Crystal & System & Functional & Result \\
\hline
the third intermediate in the aqueous cleavage of the Si-N bond of Si(NHSiH3)2(NH2)-NH2 (a cluster model of silicon nitride) by HO2⁻ (keeping its O-O bond) & 3 further explicit waters, etchant at 1 mol/L, associative path; at this point: adduct & B3LYP-D4/C-PCM & internuclear distance of the scissile Si–N bond to the leaving group 2.036 Å; length of the new Si-O bond 1.718 Å; ∠(new ligand–central atom–leaving group) 87 degrees \\
the reactant complex of the gas-phase reaction Si(CH3)3(NHSi(CH3)3) + Si(NH2)(OSiH3)3 → Si(CH3)3(NH2) + Si(CH3)3(NHSi(OSiH3)3) & singlet; second reactant: a molecular model of an amino group on oxide; surface modeled: silicon oxynitride & ωB97X-D3(BJ) & Si-N distance (shorter bond that the reaction breaks) 1.69 Å; Si-N Mayer bond order (shorter bond that the reaction breaks) 1.29; Si-N distance (longer bond that the reaction breaks) 1.74 Å; Si-N Mayer bond order (longer bond that the reaction breaks) 1.03; bond distance d_Si–N of the shorter bond created by the reaction 3.76 Å; Mayer BO of the shorter Si-N bond created by the reaction 0.00 \\
the fourth intermediate in the aqueous cleavage of the Si-N bond of Si(NH2)2(OH)-NHSiH3 (a cluster model of silicon nitride) by acid hydrolysis with H3O⁺ & 4 further explicit waters, etchant at 1 mol/L, associative path; at this point: adduct & B3LYP-D4/C-PCM & internuclear distance of the scissile Si–N bond to the leaving group 1.811 Å \\
second intermediate in the aqueous cleavage of the Si-N bond of SiCl(OH)2-NHSiH3 (a cluster model of nitride with leftover Cl) by OH⁻ with N(CH3)4⁺ & 3 further explicit waters, etchant at 1 mol/L, its parts already together, associative path; at this point: adduct & B3LYP-D4/C-PCM & internuclear distance of the scissile Si–N bond to the leaving group 1.989 Å \\
initial intermediate in the rupture of the Si-N bond of Si(NH2)F2-N(SiH3)2, a molecular model of silicon nitride, by the H2PO4⁻ anion in water & 3 further explicit waters, etchant at 1 mol/L, associative path; at this point: adduct & B3LYP-D4/C-PCM & internuclear distance of the scissile Si–N bond to the leaving group 1.751 Å; length of the new Si-O bond 1.706 Å; ∠(new ligand–central atom–leaving group) 116 degrees \\
the reactant complex of the gas-phase silylation Cu(iPr-amd) + Si2Cl6 → Cu(SiCl3) + SiCl3N(C(CH3)(NCH(CH3)2))(CH(CH3)2) & singlet; iPr-amd: N,N'-diisopropylacetamidinate & ωB97X-D3(BJ) & Si–N distance (bond formed in the reaction) 1.78 Å; Mayer bond order of the Si–N bond formed in the reaction 0.96 \\
second transition state for cleavage of the Si-N bond in the silicon nitride cluster model Si(OH)F2-NHSiH3 by aqueous H2PO4⁻ & 3 further explicit waters, etchant at 1 mol/L, associative path; at this point: H transfer & B3LYP-D4/C-PCM & internuclear distance of the scissile Si–N bond to the leaving group 1.802 Å; modulus of the imaginary frequency ω_i 996 cm-1 \\
second transition state of water-phase Si-N scission in the silicon nitride model Si(OH)3-NHSi(OH)3 by a HF2⁻/NH4⁺ etchant & 3 further explicit waters, etchant at 1 mol/L, its parts already together, associative path; at this point: H transfer & B3LYP-D4/C-PCM & internuclear distance of the scissile Si–N bond to the leaving group 1.812 Å; modulus of the imaginary frequency ω_i 816 cm-1 \\